Task: estimate the SevenNet-0+D3(BJ) (machine-learned potential) result for rhombohedral Cs3Rb2AgSb2 in R-3m.
Answer: ΔHf -0.40 eV per atom

Q: What does MACE-MPA-0+D3(BJ) (machine-learned potential) give for trigonal HfPt3S6Se2 in P3m1?
A: The polycrystalline shear modulus in the Voigt-Reuss-Hill approximation is 23.81 GPa, the E_Hill is 61.02 GPa, the stiffness matrix element C11 is 151.3 GPa, the stiffness matrix element C12 is 54.28 GPa, the stiffness matrix element C13 is 31.99 GPa and the stiffness matrix element C33 is 29.84 GPa.

Q: What does LDA give for MgZr3 in P-6m2?
A: The ΔHf is 0.04 eV per atom.

Q: What does RPA@r2SCAN give for CsNaLiAs in R3m?
A: The ΔHf is -0.56 eV per atom.

Task: estimate the MS2 result for tetragonal PtAlSi in P4/nmm.
Answer: electronic density of states near the Fermi level (within about 0.2 eV) 0.349 states/eV per atom

Q: What does LDA give for orthorhombic ordered In2S2Te0.5Se0.5 in Imm2?
A: The volume per atom is 29.3 Å3/atom.

Task: estimate the HSE06 result for monoclinic AlGaSe3 in Cc.
Answer: volume per atom 28.2 Å3/atom

Q: What does PBEsol give for orthorhombic In2Ga3P3Te2Se in Pmm2?
A: The bulk modulus is 52 GPa.